{"formula": "Mg3Ru2IrSn3", "sg": "P-62m", "xc": "DFT (r2SCAN)", "imaginary part of the interband dielectric function at 3 eV": 11, "imaginary part of the interband dielectric function at 5 eV": 13}
{"formula": "Sc3AuAl2", "sg": "P4/mmm", "xc": "DFT (r2SCAN)", "imaginary part of the interband dielectric function at 3 eV": 12, "imaginary part of the interband dielectric function at 5 eV": 6.8}
{"formula": "ordered Hf₀.₅Ti₁.₅Mn", "sg": "P4/mmm", "xc": "DFT (r2SCAN)", "imaginary part of the interband dielectric function at 0.5 eV": 75, "imaginary part of the interband dielectric function at 0.75 eV": 54, "imaginary part of the interband dielectric function at 1 eV": 38, "imaginary part of the interband dielectric function at 1.25 eV": 22, "imaginary part of the interband dielectric function at 1.5 eV": 17, "imaginary part of the interband dielectric function at 2 eV": 14}
{"formula": "AlCuLa", "sg": "C2/m", "xc": "DFT (r2SCAN)", "imaginary part of the interband dielectric function at 0.5 eV": 67, "imaginary part of the interband dielectric function at 0.75 eV": 42, "imaginary part of the interband dielectric function at 1 eV": 29, "imaginary part of the interband dielectric function at 1.25 eV": 26, "imaginary part of the interband dielectric function at 1.5 eV": 24, "imaginary part of the interband dielectric function at 2 eV": 18}
{"formula": "hexagonal Cu₃P", "xc": "DFT (r2SCAN)", "imaginary part of the interband dielectric function at 0.5 eV": 35, "imaginary part of the interband dielectric function at 0.75 eV": 19, "imaginary part of the interband dielectric function at 1 eV": 12, "imaginary part of the interband dielectric function at 1.25 eV": 14, "imaginary part of the interband dielectric function at 1.5 eV": 19, "imaginary part of the interband dielectric function at 2 eV": 21}
{"formula": "W₃PaRb₂O₁₂", "sg": "R3̄m", "xc": "DFT (r2SCAN)", "imaginary part of the interband dielectric function at 0.5 eV": 0.33, "imaginary part of the interband dielectric function at 0.75 eV": 0.10, "imaginary part of the interband dielectric function at 1 eV": 0.12, "imaginary part of the interband dielectric function at 1.25 eV": 0.14, "imaginary part of the interband dielectric function at 1.5 eV": 0.18, "imaginary part of the interband dielectric function at 2 eV": 0.06}
{"formula": "Co₂Mo₃N", "sg": "P4₁32", "xc": "DFT (r2SCAN)", "imaginary part of the interband dielectric function at 3 eV": 23, "imaginary part of the interband dielectric function at 5 eV": 10}
{"formula": "Sr2PdPt", "sg": "P21/m", "xc": "DFT (r2SCAN)", "imaginary part of the interband dielectric function at 3 eV": 10, "imaginary part of the interband dielectric function at 5 eV": 5.0}
{"formula": "MoTaC", "sg": "P3m1", "xc": "DFT (r2SCAN)", "imaginary part of the interband dielectric function at 3 eV": 21, "imaginary part of the interband dielectric function at 5 eV": 12}
{"formula": "TaRu3P2", "sg": "Pmc21", "xc": "DFT (r2SCAN)", "imaginary part of the interband dielectric function at 0.5 eV": 35, "imaginary part of the interband dielectric function at 0.75 eV": 25, "imaginary part of the interband dielectric function at 1 eV": 22, "imaginary part of the interband dielectric function at 1.25 eV": 29, "imaginary part of the interband dielectric function at 1.5 eV": 34, "imaginary part of the interband dielectric function at 2 eV": 30}
{"formula": "Zn5Bi", "sg": "P6/mmm", "xc": "DFT (r2SCAN)", "imaginary part of the interband dielectric function at 3 eV": 9.4, "imaginary part of the interband dielectric function at 5 eV": 2.0}
{"formula": "YSr₄S₅", "sg": "I4/m", "xc": "r2SCAN+rVV10", "imaginary part of the interband dielectric function at 3 eV": 0.08, "imaginary part of the interband dielectric function at 5 eV": 4.5}
{"formula": "Ti2RuCu", "sg": "P4/mmm", "xc": "DFT (r2SCAN)", "imaginary part of the interband dielectric function at 3 eV": 20, "imaginary part of the interband dielectric function at 5 eV": 13}
{"formula": "Al₂Ba", "sg": "Fd3̄m", "xc": "DFT (r2SCAN)", "imaginary part of the interband dielectric function at 3 eV": 11, "imaginary part of the interband dielectric function at 5 eV": 4.7}
{"formula": "Ca5RhPd2", "sg": "Pbam", "xc": "DFT (r2SCAN)", "imaginary part of the interband dielectric function at 0.5 eV": 56, "imaginary part of the interband dielectric function at 0.75 eV": 37, "imaginary part of the interband dielectric function at 1 eV": 28, "imaginary part of the interband dielectric function at 1.25 eV": 18, "imaginary part of the interband dielectric function at 1.5 eV": 19, "imaginary part of the interband dielectric function at 2 eV": 12}
{"formula": "Rh₅FeSc₂B₂", "sg": "P4/mbm", "xc": "DFT (r2SCAN)", "imaginary part of the interband dielectric function at 0.5 eV": 34, "imaginary part of the interband dielectric function at 0.75 eV": 31, "imaginary part of the interband dielectric function at 1 eV": 33, "imaginary part of the interband dielectric function at 1.25 eV": 29, "imaginary part of the interband dielectric function at 1.5 eV": 28, "imaginary part of the interband dielectric function at 2 eV": 25}